Formula; System; Theory; Remark; Result
In-Ga-Zn oxide (amorphous, 2:3:1 metal atomic ratio); "Ga atom (with a share of the trapped electrons; neighbours O at 1.89, 1.91 and 1.96 Å; nearest metal Ga at 2.49 Å; 2.65 Å from the defect) at interstitial H (charge -1; as a hydroxyl; nearest metals In at 2.3 Å, Ga at 2.5 Å, Ga at 2.6 Å, Ga at 2.7 Å and Zn at 3.0 Å)"; HSE06 on r2SCAN geometries; "such values missed their lab check; a learned potential made the glass; metals trap two of the electrons, and in HSE06 such forms are almost never as stable as charge +1; includes a lasting rearrangement of the glass"; "⁷¹Ga QCC (C_Q) -24.0 MHz; electric field gradient asymmetry parameter 0.29"
amorphous oxide of In and Ga in the atomic ratio 1:2; "Ga atom (bonded to 4 O; 2.89 Å from the defect) at interstitial H (charge -1; as H on metal; nearest metals Ga at 1.6 Å, Ga at 2.0 Å, Ga at 2.9 Å, Ga at 3.0 Å and In at 3.1 Å)"; LAK on r2SCAN geometries; "such values missed their lab check; a learned potential made the glass; usually not the lowest form at this charge"; ⁷¹Ga QCC (C_Q) 13.9 MHz
amorphous oxide of In and Ga in the atomic ratio 1:5; "Ga atom (bonded to 5 O; 3.17 Å from the defect) at an O vacancy holding two H (charge 0; as two H on metals; the missing O was bonded to 1 In and 2 Ga; nearest metals Ga at 1.6 Å, Ga at 2.1 Å, In at 2.4 Å, Ga at 3.2 Å and Ga at 3.6 Å)"; r2SCAN; "such values missed their lab check; a learned potential made the glass"; "⁷¹Ga QCC (C_Q) -12.4 MHz; electric field gradient asymmetry parameter 0.50"
amorphous Ga2O3; Ga atom (bonded to 4 O at 1.79 to 1.88 Å), defect-free, quenched sample 8; r2SCAN; "such values missed their lab check; a learned potential made the glass; the sign means little, as η is near 1"; "⁷¹Ga QCC (C_Q) 12.7 MHz; electric field gradient asymmetry parameter 0.98"
In-Ga-Zn oxide (amorphous, 1:4:1 metal atomic ratio); "Ga atom (bonded to 4 O; 2.29 Å from the defect) at interstitial H (charge +1; as a hydroxyl; nearest metals Ga at 2.3 Å, Ga at 2.4 Å, Zn at 2.5 Å, Zn at 2.6 Å and Ga at 3.1 Å)"; HSE06 on r2SCAN geometries; "such values missed their lab check; a learned potential made the glass; the sign means little, as η is near 1"; ⁷¹Ga QCC (C_Q) 11.2 MHz
amorphous oxide of Ga and Zn in the atomic ratio 5:1; "Ga atom (with a share of the trapped electrons; neighbours O at 1.86, 1.90 and 1.94 Å; nearest metal Ga at 2.48 Å; 3.92 Å from the defect) at interstitial H (charge -1; as a hydroxyl; nearest metals Ga at 2.4 Å, Ga at 2.5 Å, Ga at 2.5 Å, Ga at 2.7 Å and Ga at 2.9 Å)"; r2SCAN; "such values missed their lab check; a learned potential made the glass; metals trap two of the electrons; includes a lasting rearrangement of the glass"; "⁷¹Ga QCC (C_Q) -24.9 MHz; electric field gradient asymmetry parameter 0.80"
amorphous oxide of Ga and Zn in the atomic ratio 2:1; "Ga atom (neighbours O at 1.83, 1.84 and 1.89 Å; H at 1.55 Å; nearest metal Ga at 2.88 Å; 1.55 Å from the defect) at interstitial H (charge -1; as H on metal; nearest metals Ga at 1.5 Å, Ga at 2.5 Å, Ga at 2.8 Å, Ga at 3.0 Å and Ga at 3.1 Å)"; LAK on r2SCAN geometries; "such values missed their lab check; a learned potential made the glass; usually not the lowest form at this charge; the sign means little, as η is near 1"; "⁷¹Ga QCC (C_Q) -15.4 MHz; electric field gradient asymmetry parameter 0.99"
amorphous oxide of In and Ga in the atomic ratio 1:1; "Ga atom (bonded to 4 O; 3.94 Å from the defect) at interstitial H (charge -1; as a hydroxyl; nearest metals In at 2.4 Å, Ga at 2.6 Å, In at 2.8 Å, Ga at 3.1 Å and Ga at 3.3 Å)"; r2SCAN; "such values missed their lab check; a learned potential made the glass; metals trap two of the electrons, and in HSE06 such forms are almost never as stable as charge +1"; "⁷¹Ga QCC (C_Q) 19.1 MHz; electric field gradient asymmetry parameter 0.89"
In-Ga-Zn oxide (amorphous, 1:2:1 metal atomic ratio); "Ga atom (bonded to 6 O; 3.81 Å from the defect) at an O vacancy with one H 2.4 Å away (charge -1; as H on metal; the missing O was bonded to 3 Ga; the metals nearest to the vacant site are Ga at 1.4 Å, Zn at 2.0 Å, Ga at 2.3 Å, Zn at 3.0 Å and Ga at 3.2 Å)"; r2SCAN; "such values missed their lab check; a learned potential made the glass; metals trap two of the electrons, and in HSE06 such forms are almost never as stable as charge +1"; "⁷¹Ga QCC (C_Q) 18.3 MHz; electric field gradient asymmetry parameter 0.48"
amorphous oxide of Ga and Zn in the atomic ratio 1:1; Ga atom (bonded to 4 O at 1.81 to 1.88 Å), quenched sample no. 3, free of defects; r2SCAN; "such values missed their lab check; a learned potential made the glass"; "⁷¹Ga QCC (C_Q) -6.7 MHz; electric field gradient asymmetry parameter 0.62"
In-Ga-Zn oxide (amorphous, 1:3:2 metal atomic ratio); "Ga atom (bonded to 4 O; to 5 O without the defect; 2.38 Å from the defect) at an O vacancy holding one H (charge -1; as H on metal; the missing O was bonded to 2 Ga and 2 Zn; nearest metals Ga at 1.8 Å, Zn at 2.2 Å, Ga at 2.4 Å, Zn at 3.3 Å and Ga at 3.6 Å)"; HSE06 on r2SCAN geometries; "such values missed their lab check; a learned potential made the glass; metals trap two of the electrons, and in HSE06 such forms are almost never as stable as charge +1"; ⁷¹Ga QCC (C_Q) 22.1 MHz
amorphous Ga-Zn oxide (Ga:Zn = 1:2); "Ga atom (bonded to 5 O; 3.40 Å from the defect) at an O vacancy holding one H (charge +1; as H on metal; the missing O was bonded to 4 Zn; nearest metals Zn at 1.7 Å, Zn at 2.0 Å, Zn at 2.2 Å, Zn at 2.7 Å and Zn at 3.2 Å)"; LAK on r2SCAN geometries; "such values missed their lab check; a learned potential made the glass"; ⁷¹Ga QCC (C_Q) 23.2 MHz